{"formula": "TiZnGa", "sg": "P63/mmc", "xc": "vdW-DF3-opt2", "DOS within ~0.2 eV of E_F [states/eV per atom]": 0.418}
{"formula": "Ag2ZnSiS2Te2", "sg": "C2", "xc": "r²SCAN", "volume [Å³ per atom]": 24.8}
{"formula": "LuInS3", "sg": "Cmc21", "xc": "PET-OMAD-S+D3(BJ) (machine-learned potential)", "compression modulus [GPa]": 36}
{"formula": "Ba4PbO5", "sg": "I4/m", "xc": "HSE", "remark": "doubtful", "electron effective mass m* [m_e]": 0.58}
{"formula": "CuAgAl2S3Te", "sg": "Cm", "xc": "HSE", "calculated electronic band gap [eV]": 2.01}
{"formula": "NbW2B6", "sg": "R-3m", "xc": "GGA-PBEsol", "volume [Å³ per atom]": 8.8}
{"formula": "Au5Zn", "sg": "P-62m", "xc": "PET-OMat-S (machine-learned potential)", "remark": "without LO-TO splitting", "highest optical phonon frequency at Γ [cm⁻¹]": 141}
{"formula": "Hf3B4", "sg": "Immm", "case": "at 15 GPa", "xc": "GGA-PBEsol", "calculated electronic band gap [eV]": 0.00}
{"formula": "K2MgCl2I2", "sg": "I4/mmm", "case": "at 2 GPa", "xc": "GW (G0W0 from PBEsol)", "calculated smallest valence-to-conduction band gap at the same k-point [eV]": 6.142, "median photon energy of the optical transitions [eV]": 10.50}
{"formula": "PaAsSe", "sg": "P4/nmm", "xc": "MACE-MPA-0 (machine-learned potential)", "lowest zone-center optical phonon frequency (negative if imaginary) [cm⁻¹]": 59.83}
{"formula": "BaMg2Si2O7", "sg": "C2/c", "case": "+2% uniaxial strain along [100]", "xc": "r²SCAN", "first-shell Mg bond distance (max.) [angstrom]": 2.220, "strain averaged over the two transverse directions [%]": -0.393}
{"formula": "BeCu2ZrS4", "sg": "P1", "xc": "B1WC", "calculated electronic band gap [eV]": 1.83}
{"formula": "Mo2As3", "sg": "C2/m", "case": "-2% uniaxial strain along [001]", "xc": "CHGNet 0.3.0 (machine-learned potential)", "volume [Å³ per atom]": 17.5}
{"formula": "Mn6ZnSnN2", "sg": "P4/mmm", "xc": "GGA-PBEsol", "net magnetic moment μ [μB/atom]": 0.60}
{"formula": "Fe3CoMn2", "sg": "C2/m", "case": "+0.8% biaxial strain in the (001) plane", "xc": "GGA-PBEsol", "remark": "doubtful", "net magnetic moment μ [μB/atom]": 0.17}
{"formula": "HfPo", "sg": "Fm-3m", "xc": "r2SCAN+SOC", "remark": "doubtful", "⟨v_F⟩ [10⁵ m/s]": 4.833}
{"formula": "W2Co8NiGa", "sg": "P3m1", "xc": "GGA-PBEsol", "DOS within ~0.4 eV of E_F [states/eV per atom]": 1.365, "DOS spin polarization near E_F [%]": -8.71, "maximum atom-resolved spin moment [μ_B]": 1.282}
{"formula": "CrSiSe3", "sg": "R-3", "xc": "mBJ", "remark": "doubtful", "electron effective mass m* [m_e]": 0.89}
{"formula": "Sr2AuSn", "sg": "Amm2", "xc": "HSEsol", "compression modulus [GPa]": 37}
{"formula": "CuSnO2", "sg": "C2/m", "case": "-1.5% biaxial strain in the (010) plane", "xc": "r2SCAN+D3(BJ)", "first-shell O bond distance (max.) [angstrom]": 1.929, "ε_⊥ (normal to the (010) plane) [%]": 0.354}
{"formula": "Ti3VO8", "sg": "Immm", "case": "-0.75% biaxial strain in the (100) plane", "xc": "SevenNet-0 (machine-learned potential)", "E(ε) − E(0) [meV atom⁻¹]": 0.926, "direction-averaged in-plane stress σ_ip (positive for tension) [GPa]": -1.964}
{"formula": "LaY4Cd5", "sg": "P4/mmm", "xc": "HSE", "DOS within ~0.2 eV of E_F [states/eV per atom]": 0.626}
{"formula": "YSc2InN4", "sg": "Cm", "xc": "DD-r2SCANH", "calculated electronic band gap [eV]": 2.03}
{"formula": "C20H16Br4FeS8Se8", "sg": "P-1", "case": "-1% uniaxial strain along [010]", "xc": "SOGGA", "net magnetic moment μ [μB/atom]": 0.08}
{"formula": "MnFe", "sg": "P-6m2", "case": "P-6m2 order with 56% unlike pairs", "xc": "HISS", "calculated electronic band gap [eV]": 0.00}
{"formula": "Gd2CN2O2", "sg": "P-3m1", "case": "on the lattice of Nd2CN2O2", "xc": "GGA-PBEsol", "maximum atom-resolved spin moment [μ_B]": 6.783}
{"formula": "Hf4Se7Te", "sg": "P3m1", "case": "-1.5% biaxial strain in the (0001) plane", "xc": "r2SCAN+D3(BJ)", "ε_⊥ (normal to the (0001) plane) [%]": 0.646}
{"formula": "WNi", "sg": "Pmma", "xc": "GGA-PBEsol", "remark": "without LO-TO splitting", "highest optical phonon frequency at Γ [cm⁻¹]": 253}
{"formula": "ordered In0.25Ga0.375Al0.375P", "sg": "P3m1", "xc": "r²SCAN", "ΔH_f [eV per atom]": -0.53}
{"formula": "NaCa2Fe2N3", "sg": "Cc", "xc": "GGA-PBEsol", "net magnetic moment μ [μB/atom]": 0.00}
{"formula": "Ir2ZnAl", "sg": "Pm-3m", "xc": "GGA-PBEsol", "ΔE relative to the Fm-3m configuration [meV atom⁻¹]": -5.260}
{"formula": "ZrPdAuPb", "sg": "F-43m", "xc": "HSEsol", "calculated electronic band gap [eV]": 0.00}